Calculated properties

At the Boltzmann equation in the hybrid HSE06, with V's mass set to 24.3 level, Mg3VO4 (space group Pm-3m) (temperature: 300, mass of: V, mass: 24.3) (remark: without scattering by spins) shows a lattice thermal conductivity along b at 300 K by the Boltzmann equation in HSE06, with one element's mass changed of 44.20 W/(m K) and a lattice thermal conductivity along c at 300 K by the Boltzmann equation in HSE06, with one element's mass changed of 44.20 W/(m K).
At the Boltzmann equation in the hybrid HSE06, with O's mass set to 4 level, cubic NiO (temperature: 300, mass of: O, mass: 4.0) (remark: without scattering by spins) shows a lattice thermal conductivity along b at 300 K by the Boltzmann equation in HSE06, with one element's mass changed of 84.67 W/(m K) and a lattice thermal conductivity along c at 300 K by the Boltzmann equation in HSE06, with one element's mass changed of 84.67 W/(m K).